perovskite superlattice with SrTiO3 and LaScO3 layered parallel to the (001) plane, 1 and 1 cation planes in turn, stress-free, space group Pc / r2SCAN+rVV10 (remark: not checked against measurements) / mean bond length of Sr: 2.702 Å / shortest bond of Sr: 2.449 Å / effective coordination number of Sr: 8.7 / largest displacement of Sr from its ideal site: 0.05 Å / mean bond length of La: 2.569 Å / shortest bond of La: 2.357 Å
N-substituted SrZrO3 perovskite (2 N replacing O, 1 O vacancy, 8-f.u. cell), lowest arrangement found, stress-free, space group P1 / r2SCAN+rVV10 (remark: not checked against measurements) / mean bond length of Sr: 2.690 Å / shortest bond of Sr: 2.487 Å / effective coordination number of Sr: 7.6 / largest displacement of Sr from its ideal site: 0.21 Å / mean bond length of Zr: 2.090 Å / shortest bond of Zr: 1.932 Å
perovskite SrZrO3 with 1 Zr for Sr and 1 Sr vacancy in 8 formula units, lowest arrangement found, stress-free, space group Pmm2 / r2SCAN+rVV10 (remark: not checked against measurements) / mean bond length of Sr: 2.645 Å / shortest bond of Sr: 2.387 Å / effective coordination number of Sr: 7.9 / largest displacement of Sr from its ideal site: 0.20 Å / mean bond length of Zr: 2.101 Å / shortest bond of Zr: 2.006 Å
perovskite-phase SrZrO3 with Cd occupying 1 of the Sr sites in 8 formula units, stress-free, space group Pm / r2SCAN+rVV10 (remark: not checked against measurements) / mean bond length of Sr: 2.655 Å / shortest bond of Sr: 2.466 Å / effective coordination number of Sr: 7.7 / largest displacement of Sr from its ideal site: 0.21 Å / mean bond length of Cd: 2.319 Å / shortest bond of Cd: 2.258 Å